Computed values

Within HSE06 (relaxed in HSE06), interstitial O in amorphous In-Ga-Zn oxide (In:Ga:Zn = 2:3:1) (at a site where it rests at charge 0 as a peroxide ion, with O bonded to Ga at 1.91 Å, In at 2.13 Å, and O bonded to Zn at 2.05 Å, In at 2.25 Å, In at 2.62 Å, Fermi level at the conduction band minimum, against ½O2) (remark: a learned potential made the glass; not checked against measurements, and a related check on crystals missed; one site in one model) is found to have a formation energy (charge 0) of 1.09 eV, a formation energy (charge -1) of 0.33 eV and a formation energy (charge -2) of -1.07 eV.
F in place of one Si atom 5.3 Å below the Si-terminated ZrSi2(021) surface (axes c < a < b) was studied in r2SCAN+rVV10 on rescaled rev-vdW-DF2 geometries (remark: the same calculation in rev-vdW-DF2 missed its lab check on pure metals), where its substitution energy (F taken from gaseous HF minus ½ H2, Si returned to solid Si) equals 1.59 eV.
Within HSE06 on r2SCAN+rVV10 geometries, a CuInP2S6-type monolayer of CuInP2S6 (at -1% biaxial strain, uniform polarization reversal at fixed lattice) (remark: not checked against measurements; not at this method's own saddle) is found to have a switching barrier of 221.21 meV per 10-atom cell.
Within optB88-vdW//rev-vdW-DF2, surface-bound CH2CHCHCH2 on the (110) facet of molybdenum (slab cell with a surface area of 1.12 nm²) is found to have a mean adsorption energy per adsorbate (negative if bound) (0.9 per nm²) of -2.67 eV, a mean adsorption energy per adsorbate (negative if bound) (1.8 per nm²) of -2.65 eV, a mean adsorption energy per adsorbate (negative if bound) (2.7 per nm²) of -2.57 eV and a mean adsorption energy per adsorbate (negative if bound) (3.6 per nm²) of -2.36 eV.
Within optB88-vdW//rev-vdW-DF2, the reaction Ru(cymene)(chd)* → Ru(cyclo[C(CH(CH3)2)CHCHC(CH2)CHCH])(chd)* + H* on Ru(0001) (chd: 1,3-cyclohexadiene, cymene: p-cymene) (remark: this method puts whole depositions too far uphill) is found to have a reaction energy (each species adsorbed separately) of -2.61 eV.
Within ωB97M-V/SMD//B3LYP-D4 with no outer waters, [RhCl2(H2O)4]⁺ in aqueous solution (octahedrally coordinated, singlet spin state) is found to have a Wiberg bond order from Rh to Cl of 0.60, a lowest Wiberg bond order from Rh to water of 0.26 and a highest Wiberg bond order from Rh to water of 0.35.
Tris(acetylacetonato)ruthenium adsorbed on amorphous TiO2 with 4.1 OH/nm² (in-plane cell area 1.46 nm²) was studied in r2SCAN+rVV10 (remark: a lower, reacted state exists; one patch of a glass that a learned potential made), where its change in the cell's dipole moment on adsorption (positive if its positive end points outward) equals 0.65 e Å, its zero-point correction to the adsorption energy equals 0.06 eV and its harmonic entropy of adsorption (250 °C, 1 bar) equals -242 J/(mol K).
The band of the bend of SiH bonded to two Cl and Si (the higher in wavenumber of 2 such; one mode per cell) at the reacting site after the step SiH2Cl2(g) → SiHCl2* + H* (at the two atoms of one dimer (bare Si and bare Si)) on clean Si0.5Ge0.5(001)-2×1 (2.5 nm² per periodic cell) was studied in GGA-PBEsol (remark: the product may have lower forms), where its harmonic wavenumber equals 737 cm-1.